Computed values

GGA-PBEsol run on Al2 In1 O6 Sc1 (Cm, No. 8) finished: ΔE_f = -2.71 eV per atom